Simulation summary

| Crystal | Symmetry | Functional | Formation energy [eV/atom] |
|---|---|---|---|
| InTaF6 | No. 163 | DFT (PBE) | -2.9 |